{"compound": "freestanding Hf0.5Zr0.5O2 membrane with (101) faces and 12 cation layers, derived from the polar oIII polymorph (Pca2_1)", "system": "polar axis c, Hf and Zr in alternate planes, 1×2 cell, with 1 × (O²⁻ added on the positive face and O²⁻ taken off on the negative face) per 74 Å² cell", "method": "r2SCAN+rVV10", "remark": "not checked against measurements", "change from the bulk in the spacing between cation layers 8 and 9 (counted from the polarization's positive face) [%]": 0.4}
{"compound": "NiSi2", "space_group": "Fm-3m", "system": "In-on-Ni substitution (In_Ni), rich limits set by the pure elements or spontaneous vacancies, ignoring other compounds", "method": "RPBE on r2SCAN geometries", "remark": "not checked against measurements", "solution energy (Ni-rich, In from bulk In) [eV]": 4.88, "solution energy (Si-rich, In from bulk In) [eV]": 3.94}
{"compound": "reaction SiI3OC(CH3)(CHC(CH3)(O))* → acac* + SiI3* on Ni/Si-terminated NiSi(010) (axes b < a < c)", "system": "acac: acetylacetonate", "method": "harmonic transition-state theory on r2SCAN+rVV10//rev-vdW-DF2", "remark": "the same calculation in rev-vdW-DF2 missed its lab check on barriers; a lower, chelated state may have been missed; it probably has a faster way to split; only an estimate, as no saddle converged", "log10 of the forward rate constant in s⁻¹ (200 °C)": 8.6, "log10 of the forward rate constant in s⁻¹ (300 °C)": 9.4, "log10 of the forward rate constant in s⁻¹ (400 °C)": 10.1}
{"compound": "α-cristobalite SiO2(101) with 4.9 single Si-OH groups per nm²", "system": "reaction O-WCl4* + BEt3 → O-WEtCl3* + BEt2Cl (ligand swap with a co-reactant; following O-H* + WCl5 → O-WCl4* + HCl; the grafted W is bonded to one O and one OH of the surface), 1.63 nm² cell", "method": "RPBE//r2SCAN+rVV10", "remark": "not checked against measurements; the reference surface relaxed to a lower form", "adsorption energy before reaction (negative if bound) [eV]": 0.37, "reaction energy (from the separated reactants to the separated products) [eV]": -0.13, "reaction energy (from the separated reactants to the separated products, at the best site found) [eV]": -0.05, "reaction energy (from the separated reactants to the adsorbed products, before desorption) [eV]": 0.62, "desorption energy of the gaseous product [eV]": -0.75}
{"compound": "Al(CH3)2Cp adsorbed on Al-terminated NiAl(100)", "method": "rev-vdW-DF2", "remark": "this method missed its lab check on binding energies; an adsorbate's ring lies on the surface, and has nearly left its metal", "harmonic free energy of adsorption at 10 Pa (200 °C) [eV]": -1.20, "harmonic free energy of adsorption at 10 Pa (300 °C) [eV]": -0.87, "harmonic free energy of adsorption at 10 Pa (400 °C) [eV]": -0.54}
{"compound": "β-ZrF4(100) with one added ZrF4 unit", "system": "reaction Zr* + N2H4(g) → Zr(N2H4)* at the added Zr atom (originally bonded to 6 F), 1.54 nm² cell", "method": "r2SCAN+rVV10", "remark": "not checked against measurements", "reaction energy of the ligand's uptake [eV]": -2.31}
{"compound": "amorphous In-Zn oxide (In:Zn = 2:1)", "system": "In atom (bonded to 5 O; 3.56 Å from the defect) at an O vacancy holding one H (charge +1; as H on metal; the missing O was bonded to 3 In; nearest metals In at 1.7 Å, In at 2.0 Å, In at 3.3 Å, Zn at 3.5 Å and In at 3.6 Å)", "method": "r²SCAN", "remark": "not checked against measurements; a learned potential made the glass; includes a lasting rearrangement of the glass; without the cell's charged background, about 0.2 eV higher per unit of positive charge; with the core hole its sign may differ", "initial-state In 1s binding-energy shift (relative to its element's mean in the defect-free film) [eV]": 0.19, "initial-state In 1s binding-energy shift (relative to the same atom without the defect) [eV]": -0.01}
{"compound": "Ga7AlAs8", "space_group": "#216", "system": "substitutional Bi impurity at the Al site, ordered alloy", "method": "HSE06", "distance from the Bi atom to its nearest neighbour, As (charge +2) [Å]": 2.66, "displacement of the Bi atom from the lattice site (charge +2) [Å]": 0.05, "distance from the Bi atom to its nearest neighbour, As (charge +1) [Å]": 2.71, "displacement of the Bi atom from the lattice site (charge +1) [Å]": 0.01, "distance from the Bi atom to its nearest neighbour, As (charge 0) [Å]": 2.74, "displacement of the Bi atom from the lattice site (charge 0) [Å]": 0.23}
{"compound": "Ru(C2H5)Cp(CO)2* → Ru(C2H4)Cp(CO)2* + H* on Ru(0001) precovered with 7.5 CO per nm²", "system": "1.59 nm² cell", "method": "harmonic transition-state theory on rev-vdW-DF2", "remark": "this method missed its lab check on clean surfaces' barriers; may be too fast, as any rise to the separated fragments isn't counted", "log10 of the forward rate constant in s⁻¹ (200 °C)": 4.3, "log10 of the forward rate constant in s⁻¹ (300 °C)": 5.8, "log10 of the forward rate constant in s⁻¹ (400 °C)": 6.9, "log10 of the reaction probability per collision from the gas (300 °C, if the layer doesn't block it)": 0.0}
{"compound": "tetragonal SrTiO3", "space_group": "I4/mcm", "system": "Pd on Ti's site, charge -1, spin 1/2, about C1 symmetry, nucleus: Ti with 6 O at 1.80 to 2.06 Å, 3.91 Å from the atom with the most spin", "method": "PBEsol on HSE06 geometries", "remark": "some of the distortion may be the host's own", "net spin on the atom (in its Voronoi cell) [electrons]": 0.040}
{"compound": "o-HfO2", "space_group": "Pca21", "system": "complex of a C-on-O substitution and a La-on-Hf substitution (C_O–La_Hf), charge -1, at a 4-fold site of O, C1 symmetry, atom: the defect's C, with 1 O, 3 Hf and 1 La as neighbours", "method": "r²SCAN", "on-site force constant (stiffest axis, with all other atoms held) [eV/Å²]": 31.6, "on-site force constant (middle axis, with all other atoms held) [eV/Å²]": 15.0, "on-site force constant (softest axis, with all other atoms held) [eV/Å²]": 12.2}
{"compound": "step in which adsorbed AlH(CH3)2 and adsorbed RuF5 react to give adsorbed AlH(CH3)2F and adsorbed RuF4 on Al/Ru-terminated RuAl(110)", "method": "rev-vdW-DF2", "remark": "this method missed its lab check; close to its periodic image, so may depend on the cell's size; only an estimate, as no saddle converged", "activation barrier from the separately adsorbed reactants [eV]": 0.97}
{"compound": "one extra Ag atom in phosphosilicate glass whose P:Si atomic ratio is 1:8", "system": "charge 0, mean over cells", "method": "DD-PBE0 on r2SCAN geometries", "remark": "not checked against measurements; the glass is a bond-switching model", "barrier to migrate 10 Å from its lowest site [eV]": 1.18}
{"compound": "amorphous oxide of In and Ga in the atomic ratio 1:2", "system": "In atom (bonded to 6 O; 3.26 Å from the defect) at interstitial H (charge -1; as a hydroxyl; nearest metals Ga at 2.5 Å, Ga at 2.6 Å, In at 2.7 Å, In at 3.2 Å and Ga at 3.2 Å)", "method": "r²SCAN", "remark": "such values missed their lab check, which had only other elements; a learned potential made the glass; metals trap two of the electrons, and in HSE06 such forms are almost never as stable as charge +1", "quadrupole coupling C_Q of ¹¹⁵In [MHz]": -103, "field-gradient asymmetry η": 0.66}
{"compound": "surface reaction Al(CH3O)I2* → Al(CH3O)I* + I* on aluminum-terminated D023-ZrAl3(110)", "method": "harmonic transition-state theory on optB88-vdW//rev-vdW-DF2", "remark": "the same calculation in rev-vdW-DF2 missed its lab check on barriers", "log10 of the forward rate constant in s⁻¹ (200 °C)": 11.8, "log10 of the forward rate constant in s⁻¹ (300 °C)": 11.9, "log10 of the forward rate constant in s⁻¹ (400 °C)": 12.0, "log10 of the backward rate constant in s⁻¹ (300 °C, per site at unit coverages)": 11.9, "log10 of the reaction probability per collision from the gas (300 °C)": 0.0}
{"compound": "glassy Si4O5N2", "system": "reaction Si-N + H2 → Si-H + H-N of one molecule with one Si-N bond, at one 1.71 Å bond picked as typical, with the attacked Si bonded to 1 O and 3 N, and the leaving N to 3 Si at angles of 113° and 119° to the bond", "method": "transition-state theory on r2SCAN+rVV10", "remark": "not checked against measurements; a learned potential made the glass; the attacked bond doesn't fully break; no tunnelling or back reaction", "log10 of the prefactor in s⁻¹ (including the zero-point term, 25 °C)": 10.8, "log10 of the rate constant in s⁻¹ (once the molecule is beside the bond, 400 °C)": -9.3, "log10 of the rate per bond in s⁻¹ (in equilibrium with the gas at 1 bar, 400 °C)": -13.6, "log10 of the prefactor in s⁻¹ (including the zero-point term, 400 °C)": 10.7, "log10 of the rate constant in s⁻¹ (once the molecule is beside the bond, 900 °C)": -0.9, "log10 of the rate per bond in s⁻¹ (in equilibrium with the gas at 1 bar, 900 °C)": -5.1}